As<sub>4</sub>Rh<sub>6</sub>Sr (No. 187), neutral Rh vacancy (VRh) (11-fold site), 33 atoms per supercell, pure elements as reference | MACE-MPA-0 (machine-learned potential) | formation energy: 1.29 eV
Ti3B4 (Immm), (010) surface, 8.1 Å film | r²SCAN | WF: 4.33 eV
Al<sub>2</sub>CoFe<sub>4</sub> (No. 166) | SevenNet-0 (machine-learned potential) | elastic stiffness constant C<sub>44</sub>: 51.65 GPa | Poisson's ratio ν<sub>H</sub> in the Hill approximation: 0.314 | longitudinal wave speed c<sub>L</sub> in a polycrystal: 5.810 km/s | shear sound speed (polycrystalline): 3.024 km/s | Debye temperature from elastic constants: 443.9 K
CaF<sub>6</sub>Mn (No. 12), (010) slab, slab thickness = 8.6 Å | HSEsol | IP: 9.54 eV
CdRaSb<sub>2</sub>Sr (No. 36), (010) slab, slab thickness = 9.4 Å | HSE | mean nearest-neighbour distance: 3.111 angstrom | extent of the slab's atomic coordinates along the surface normal: 7.218 angstrom | separation of the closest pair of atoms: 2.856 angstrom
FeO<sub>2</sub>Pt (No. 166), (11-20) slab, slab thickness = 8.3 Å | WC | mean density of states in a window of roughly ±0.2 eV centred on E<sub>F</sub>: 1.015 states/eV per atom | degree of spin polarisation around E<sub>F</sub>: -7.73 % | maximum spin magnetic moment on a single atom: 3.463 Bohr magnetons
Br<sub>6</sub>KNaTe (No. 149), (11-20) slab, slab thickness = 11.0 Å | HSE | computed min. direct gap: 1.847 eV
As<sub>4</sub>GaIn<sub>4</sub>N (No. 82) | GGA-PBEsol | elastic stiffness constant C<sub>44</sub>: 42.59 GPa | Poisson's ratio ν<sub>H</sub> in the Hill approximation: 0.300 | empirically estimated Vickers hardness: 4.783 GPa | longitudinal wave speed c<sub>L</sub> in a polycrystal: 4.355 km/s | shear sound speed (polycrystalline): 2.329 km/s | Debye temperature from elastic constants: 268.6 K